adsorbate-free Pt(111), one impact of a neutral 6.8 eV Xe atom, θ_i = 45° from the normal, impact parameters b_1 = 0.70 Å and b_2 = 1.57 Å (both top-layer Pt), T_s = 0 K, depth = 0 at the topmost host atom, negative above by r2SCAN molecular dynamics (remark: one trajectory, not a mean) => instantaneous separation r between the projectile and its nearest neighbour at 129.4 fs 2.17 angstrom, instantaneous separation r between the projectile and its nearest neighbour at 141.4 fs 2.23 angstrom, instantaneous separation r between the projectile and its nearest neighbour at 201 fs 3.34 angstrom, instantaneous separation r between the projectile and its nearest neighbour at 230.1 fs 3.60 angstrom, instantaneous separation r between the projectile and its nearest neighbour at 259.1 fs 3.95 angstrom, instantaneous separation r between the projectile and its nearest neighbour at 317.6 fs 4.78 angstrom
adsorbate-free W(100), one impact of a neutral 25 eV He atom, θ = 0° from the surface normal, impact parameter b = 0.70 Å (W, top layer) and 1.57 Å (W, depth 1.5 Å), T_slab = 0 K, depth = 0 at the topmost host atom, negative above by r2SCAN molecular dynamics (remark: one trajectory, not a mean) => instantaneous separation r between the projectile and its nearest neighbour at 0.4 fs 3.49 angstrom, instantaneous separation r between the projectile and its nearest neighbour at 2.2 fs 2.86 angstrom, instantaneous separation r between the projectile and its nearest neighbour at 4.1 fs 2.24 angstrom, instantaneous separation r between the projectile and its nearest neighbour at 6 fs 1.63 angstrom, instantaneous separation r between the projectile and its nearest neighbour at 8.1 fs 1.13 angstrom, instantaneous separation r between the projectile and its nearest neighbour at 8.6 fs 1.09 angstrom
Br-terminated Si(100)-(2×1) (one Br per dimer atom), one impact of a neutral 25 eV Ar atom, incident along the normal, on a line that passes 0.53 Å from Si 2.5 Å below the top and 1.39 Å from Si 3.8 Å below the top, slab at 0 K, depths below the host's highest atom, negative above it by r2SCAN molecular dynamics (remark: one trajectory, not a mean) => instantaneous separation r between the projectile and its nearest neighbour at 464.7 fs 3.88 angstrom
bare monoclinic HfO2(-111), one impact of a neutral 25 eV H atom, incident along the normal, on a line that passes 0.80 Å from O 1.2 Å below the top and 1.59 Å from Hf 1.2 Å below the top, slab at 0 K, depths below the host's highest atom, negative above it by r2SCAN molecular dynamics (remark: one trajectory, not a mean) => instantaneous separation r between the projectile and its nearest neighbour at 31.6 fs 3.35 angstrom